formula  symmetry  system  functional  remark  total magnetization of the cell [Bohr magnetons]  maximum local spin moment [Bohr magnetons]
chalcopyrite ZnSnAs₂  #122  substitutional cobalt impurity at the zinc site, site fraction 1/10  DFT (PBEsol)  doubtful: the moment doesn't fit the electron count, so bands are partly filled on this k-mesh  1.5  1.051
Al5As3Se3  Pm  neutral Al vacancy (next to 4 As), 33-atom cell  DFT-LDA  doubtful: the moment doesn't fit the electron count, so bands are partly filled on this k-mesh  0.648  0.067
InAl4N5  I-4  Ge substituting for N (next to 3 Al and 1 In), 1 in 20  AM05  -  0.997  0.277
Na₅PuO₆  #12  substitutional fluorine impurity at the oxygen site (site 1 of 2), site fraction 1/18  rVV10+U  -  4  2.182
La₃MoO₆  #148  neutral missing molybdenum atom (site 1 of 2), cell size N_atoms = 40  AM05  not the ground state  6  1.981
Bi₂Se₃O₁₀  #15  substitutional arsenic impurity at the oxygen site (site 4 of 5), site fraction 1/20  N12  -  1  0.393
SnZrBr₆  #12  substitutional antimony impurity at the tin site, site fraction 1/4  TASK  -  0.993  0.420
CrHfCN  P3m1  neutral Hf vacancy (next to 6 N), 48-atom cell  HSE03  -  31.96  2.639
CaV₂O₆  #12  substitutional chromium impurity at the vanadium site, site fraction 1/6  DFT (PBEsol)  -  1  0.737
Cs₄RuO₄  #87  substitutional nitrogen impurity at the oxygen site, site fraction 1/16  DFT (PBEsol)  not the ground state  7  1.047
Rb3FeO3  C2/m  Ni substituting for Fe, 1 in 4  vdW-DF-cx  -  2  3.624
La₂W₃O₁₂  #15  substitutional cadmium impurity at the lanthanum site, site fraction 1/4  revTPSS  -  1  0.510